We ran r²SCAN on SrRh2 in Fd-3m (remark: without LO-TO splitting) and found that its highest zone-center phonon is 216 cm⁻¹. When BaMnSe₄Sn₂ in #63 is calculated with r²SCAN+rVV10 (remark: has imaginary modes; without LO-TO splitting), the highest zone-center phonon is 234 cm⁻¹. We ran r²SCAN+U+rVV10 on CsI₃Ni in #194 (remark: without LO-TO splitting) and found that its highest zone-center phonon is 176 cm⁻¹. When Cs₂LiO₄P in #36 is calculated with r²SCAN (remark: without LO-TO splitting), the highest zone-center phonon is 1050 cm⁻¹.